Computed values

1. L12 TaCo₃ (Pm3̄m, cubic), Re_Co center, 1-in-24 replacement: MACE-MPA-0 (machine-learned potential) ΔE_sub 0.77 eV
2. hexagonal Mn₃Fe (P6₃/mmc, hexagonal): optB86b-vdW electronic density of states near the Fermi level (within about 0.2 eV) 1.246 states/eV per atom
3. ordered Hf₀.₅Ti₀.₅S₀.₅Se₁.₅, Ga_Ti center in a sheet, 1-in-6 replacement: HSE calculated maximum gap around the Fermi energy 0.893 eV, calculated E_LUMO − E_HOMO 0.000 eV
4. cubic Ti₂Ni (Fd3̄m, cubic), In_Ti center (6-fold site), 1-in-16 replacement: PBEsol+DMFT highest long-lived on-site d-electron moment in the paramagnetic (PM) phase 0.266 μB, largest instantaneous d-shell magnetic moment 1.675 μB
5. Ba3NiN2O (P4/mmm), neutral Ba vacancy (6-fold site), 28-atom cell: HSE calculated maximum gap around the Fermi energy 0.795 eV, calculated E_LUMO − E_HOMO 0.000 eV, total magnetic moment per cell 6 μB, largest atomic spin magnetic moment 1.182 μB
6. In8PAs6Sb (Cm), neutral As vacancy (site 2 of 6), 32-atom cell: HSE calculated E_LUMO − E_HOMO 0.000 eV
7. tetragonal Sc₄AgCu (P4/mmm, tetragonal), Au_Cu center, 1-in-4 replacement: HSEsol electronic density of states near the Fermi level (within about 0.4 eV) 0.726 states/eV per atom, spin polarization P close to the Fermi level 7.88 %, total magnetic moment per cell 10.57 μB, largest atomic spin magnetic moment 0.478 μB
8. orthorhombic perovskite SrSnO₃ (Pnma, orthorhombic), Ba_Sr center, 1-in-8 replacement: r²SCAN ΔE_sub 0.34 eV
9. trigonal ordered Cd₀.₁₂₅Zn₀.₈₇₅Te (P3m1, trigonal), V_Te× center (site 4 of 8), pure-element reservoirs, 48-atom supercell: GGA-PBEsol E_form 1.81 eV
10. Pd8Al2Sb (C2/m), (100) surface, 13.2 Å film: HSE03 (remark: doubtful: it includes the strain energy of another functional's geometry) surface formation energy 1.54 J m⁻²
11. MgIn7 (Fm-3m): MS1 (remark: doubtful) electronic density of states near the Fermi level (within about 0.4 eV) 0.498 states/eV per atom
12. monoclinic FeCo₂Pt₅Ni₂(110) surface (P2/m, monoclinic), 9.2 Å thick film: GGA-PBEsol electronic density of states near the Fermi level (within about 0.2 eV) 1.212 states/eV per atom, spin polarization P close to the Fermi level -54.35 %, largest atomic spin magnetic moment 3.118 μB
13. trigonal ordered Mg₀.₃₇₅Zn₀.₆₂₅S₀.₆₂₅Te₀.₃₇₅ (P3m1, trigonal), V_Zn× center (site 4 of 5), cell size N_atoms = 48: WC calculated maximum gap around the Fermi energy 0.802 eV, calculated E_LUMO − E_HOMO 0.000 eV
14. cubic Bi₂Pd (Pa3̄, cubic), Pb_Bi center, 1-in-16 replacement: rev-vdW-DF2 (remark: doubtful: it includes the strain energy of another functional's geometry) ΔE_sub 0.20 eV
15. monoclinic MgCd₃Hg₂S₆ (Cm, monoclinic), Al_Hg center (site 1 of 2), 1-in-6 replacement: HSE calculated maximum gap around the Fermi energy 1.684 eV, calculated E_LUMO − E_HOMO 0.000 eV
16. CuCoCr4S8 (F-43m), neutral S vacancy (next to 1 Co and 3 Cr), 28-atom cell: GGA-PBEsol (remark: doubtful: the cells may be in different spin or electronic states, so their differences needn't come from the stated change) electronic density of states near the Fermi level (within about 0.4 eV) 0.470 states/eV per atom, spin polarization P close to the Fermi level 37.70 %, total magnetic moment per cell 21.92 μB, largest atomic spin magnetic moment 2.599 μB